Calculated properties

[r²SCAN on r²SCAN+rVV10 geometries] clean α-Al2O3(0001), Al atom (bonded to 3 C, and to 3 O of the surface) of intact adsorbed AlMe3, coverage 0.73 per nm² (remark: at best metastable, as a reacted form is lower): ground-state QTAIM charge of Al = 2.44 e, Bader charge on Al in the core-hole state, including the charge of the hole = 2.56 e, extra electrons in the adsorbate's Bader volumes with the core hole relative to the ground state (overestimate of charge transfer) = 0.31